First-principles data

r2SCAN predicts that ordered Hf0.125Ti0.875O2 (P1) (ε_[001] = +1%, uniaxial) has a directionally averaged hole effective mass (harmonic mean) of 1.568 m₀, a total energy per atom referenced to zero strain of 0.559 meV/atom and an applied uniaxial stress (σ > 0 for tension) of 1.780 GPa.
HISS+SOC predicts that XeF3 (P21/c) (remark: doubtful) has a directionally averaged hole effective mass (harmonic mean) of 7.610 m₀.
PBEsol predicts that LiZrIrSn (F-43m) has a directionally averaged hole effective mass (harmonic mean) of 0.657 m₀, a Voigt–Reuss–Hill shear modulus of 78.88 GPa, a polycrystalline Young's modulus (Hill) of 201.8 GPa, an elastic tensor component C11 of 220.8 GPa and an elastic tensor component C12 of 118.1 GPa.
r²SCAN+D3(BJ) gives C3IN (P21/m) (at 3 GPa) (remark: doubtful) a directionally averaged hole effective mass (harmonic mean) of 2.136 m₀.
PBEsol predicts that NaIn2I3 (Immm) has a directionally averaged hole effective mass (harmonic mean) of 0.411 m₀, a Voigt–Reuss–Hill shear modulus of 6.37 GPa, a polycrystalline Young's modulus (Hill) of 17.05 GPa, a ν_VRH of 0.338 and an aggregate compressional wave velocity VP of 2.361 km s⁻¹.
rev-vdW-DF2 gives SnGe3Se3Te (Pm) (strained +3.38% in shear between [010] and [100]) a directionally averaged hole effective mass (harmonic mean) of 0.348 m₀, a total energy per atom referenced to zero strain of 3.253 meV/atom and a stress in shear of 1.188 GPa.
PBEsol gives PbHfO3 (Ima2) a directionally averaged hole effective mass (harmonic mean) of 1.347 m₀.
rVV10 predicts that C7H4F2Se (P21/m) (remark: doubtful) has a directionally averaged hole effective mass (harmonic mean) of 5.713 m₀.
rSCAN predicts that CrGaB2O6 (R-3) (+1.5% uniaxial strain along [0001]) (remark: doubtful) has a directionally averaged hole effective mass (harmonic mean) of 3.314 m₀.
PBEsol predicts that cubic aluminum nitride (F-43m) (at 3 gigapascals) (remark: doubtful) has a directionally averaged hole effective mass (harmonic mean) of 0.654 m₀.
LAK predicts that ordered ZnTe0.5Se0.5 (P-4m2) has a directionally averaged hole effective mass (harmonic mean) of 0.284 m₀.
PBEsol predicts that Cs2MgSnTe4 (I-42m) has a directionally averaged hole effective mass (harmonic mean) of 0.486 m₀, a Voigt–Reuss–Hill shear modulus of 8.92 GPa, a polycrystalline Young's modulus (Hill) of 22.74 GPa, an elastic tensor component C11 of 29.12 GPa and an elastic tensor component C12 of 9.54 GPa.